Crystal & Symmetry & System & Method & Remark & Result \\
\hline
Mn2Nb2O7 & C2/m & (010) surface, ending in Mn over 2 O & r2SCAN+U & - & atom-projected moment m of the Mn atoms closest to the surface 3.98 μB \\
tilasite (CaMg(AsO$_4$)F) & - & Ca vacancy defect, growth conditions giving the lowest defect formation energy & r2SCAN with HSE06 band edges & - & defect formation energy ΔH$_D$,q (q = -1, E$_F$ = E$_V$) 5.30 eV; defect formation energy ΔH$_D$,q (q = -2, E$_F$ = E$_V$) 7.63 eV \\
CaPd$_2$Al$_3$ & P6/mmm, #191 & (0001) surface, CaPd$_6$Al$_3$-terminated, with Ca$_2$Al$_6$ beneath and, on the other side, Ca$_2$Al$_6$-terminated, with CaPd$_6$Al$_3$ beneath & r2SCAN & - & averaged surface energy E$_{surf}$ 1.38 J m⁻²; mean direction-averaged surface stress (tensile positive) 1.5 N/m \\
CuGe$_2$As$_3$ & Imm2, #44 & (101) surface, As-terminated, with 2 As beneath & r2SCAN & - & work function 5.59 eV \\
SrCr$_2$As$_2$ & I4/mmm, #139 & (101) surface, terminated by a half-occupied layer of Sr, with Cr beneath & r2SCAN & - & E$_{surf}$ 1.17 J m⁻² \\
Cu$_2$GaBS$_4$ & I$\bar{4}$, #82 & S antisite on the Ga site & r2SCAN with HSE06 band edges & further charges may be stable & number of unpaired electrons in the 0 charge state 1; number of unpaired electrons in the -1 charge state 0.00; number of unpaired electrons in the -2 charge state 1; number of unpaired electrons in the -3 charge state 0.00 \\
InAsSe$_3$ & Cmc2$_1$, #36 & Ce at the In position, growth conditions giving the lowest defect formation energy & r2SCAN+rVV10 with HSE06 band edges & further charges may be stable & defect formation energy E^f for a mid-gap Fermi level 1.06 eV \\
monoclinic ZnWO$_4$ & - & O self-interstitial & HSE06 & further charges may be stable & E(+/0) - E$_{VBM}$ 1.31 eV; E$_{CBM}$ - E(+/0) 3.08 eV; E(0/2−) - E$_{VBM}$ 3.32 eV; E$_{CBM}$ - E(0/2−) 1.07 eV \\
MgNiI$_4$ & P2/m, #10 & - & r2SCAN+U+rVV10 & - & energy per unit area required to peel a layer from the bulk 13.1 meV/Å²; energy of exfoliation 62 meV/atom; ionisation energy I of the free-standing layer 6.36 eV \\
ThOSe & P4/nmm & interstitial Se, in the growth that favours it most & r2SCAN with HSE06 band edges & further charges may be stable & defect formation energy ΔH$_D$,q (q = +2, E$_F$ = E$_V$) 3.48 eV; defect formation energy ΔH$_D$,q (q = +1, E$_F$ = E$_V$) 3.89 eV; defect formation energy ΔH$_D$,q (q = 0, E$_F$ = E$_V$) 4.19 eV; defect formation energy ΔH$_D$,q (q = -1, E$_F$ = E$_V$) 6.56 eV; defect formation energy ΔH$_D$,q (q = -2, E$_F$ = E$_V$) 8.21 eV \\
C$_{12}$H$_8$Hg$_2$I$_4$N$_6$ & P$\bar{1}$, #2 & (100) surface, I-terminated, with H, CH, CH, C, N and Hg beneath, from the bulk band edges & r2SCAN+rVV10 & - & EA 5.17 eV \\
C$_6$H$_5$Cu$_2$N$_5$ & P2$_1$/c, #14 & Cu vacancy defect, position 4e, fractional coordinates 0.02, 0.07, 0.09, with the crystal's decomposition phases as atomic reservoirs & r2SCAN+rVV10 with HSE06 band edges & - & defect formation energy E^f for a mid-gap Fermi level 1.21 eV \\
Bi$_2$MgO$_4$ & C2/m, #12 & O self-interstitial & r2SCAN with HSE06 band edges & - & E(0/−) - E$_{VBM}$ 1.28 eV; E$_{CBM}$ - E(0/−) 1.95 eV; E(−/2−) - E$_{VBM}$ 1.41 eV; E$_{CBM}$ - E(−/2−) 1.82 eV \\
trigonal LiNbO$_3$ & - & Ta at the Li position, growth conditions giving the lowest defect formation energy & r2SCAN with HSE06 band edges & further charges may be stable & defect formation energy ΔH$_D$,q (q = +4, E$_F$ = E$_V$) -14.42 eV; defect formation energy ΔH$_D$,q (q = +3, E$_F$ = E$_V$) -10.32 eV \\
AsO2 & P-1 & - & r2SCAN+rVV10 & - & energy per unit area required to peel a layer from the bulk 22.0 meV/Å²; energy of exfoliation 55 meV/atom; ionisation energy I of the free-standing layer 7.05 eV; electron affinity of an isolated layer 2.90 eV \\
Rb$_3$NaTiO$_4$ & P2$_1$/c, #14 & (001) surface, Rb-terminated, with O, Rb and RbNa beneath, from the bulk band edges & HSE06 & - & valence band maximum below the vacuum level 4.30 eV \\
Li$_2$O$_2$ & C2/m, #12 & neutral Li vacancy defect, Li-rich growth conditions & r2SCAN & - & formation energy before relaxation 4.42 eV; change in total magnetic moment 1 μB \\
GaAl$_3$N$_4$ & Cm, #8 & Si at the Al position, on the 2a site, fractional coordinates 0.5, 0, 0.5 & DD-RSH-CAM & - & E(+/0) - E$_{VBM}$ 5.60 eV; E$_{CBM}$ - E(+/0) 0.05 eV \\
Li$_4$Ba$_3$Bi$_4$ & Immm, #71 & (011) surface, LiBa-terminated, with Bi beneath & r2SCAN+rVV10 & - & perpendicular relaxation of the outermost lithium atoms away from the slab's central plane -0.26 angstrom; perpendicular relaxation of the outermost barium atoms away from the slab's central plane -0.01 angstrom \\
CuNbO$_3$ & P2$_1$/c, #14 & neutral O vacancy defect, in the oxygen-rich limit, 4e position at fractional coordinates 0.05, 0.06, 0.81 & r2SCAN & - & change in total magnetic moment 0.0 μB \\
Ba2ScO3F & I4mm & F vacancy, in the growth that favours it most & r2SCAN with HSE06 band edges & - & defect formation energy E^f for a mid-gap Fermi level -0.56 eV \\
LiNb$_6$Cl$_{19}$ & Pmma, #51 & Se at the Cl position, on the 4j site with fractional coordinates 0.15, 0.5, 0.93 & r2SCAN+rVV10 with HSE06 band edges & - & luminescence band width at 300 K for capture of a hole by the defect with charge -1 0.29 eV \\
InGaZnO4 & P2/m & N on O's site next to W on In's site, an ordered alloy & PBE0 & N_O–W_In(+5) is lower with its parts further apart; the host may rearrange around N_O–W_In(+5); N_O–W_In(+5) may not be converged & E(5+/2+) - E$_{VBM}$ 0.84 eV \\
Sr$_2$Zn$_2$O$_2$SeS & P3m1, #156 & S vacancy defect & r2SCAN with HSE06 band edges & - & zero-phonon energy for hole capture at a centre of charge +1 1.70 eV; Franck–Condon relaxation energy on hole trapping by the +1 charge state 0.93 eV; average phonon energy for hole capture in charge state +1 28 meV; Huang–Rhys factor (lower bound) for hole capture in the +1 charge state 33.6; classical barrier ΔE$_b$ for non-radiative hole capture in the +1 charge state 0.16 eV; vertical emission energy for radiative hole capture by the +1 state 0.78 eV \\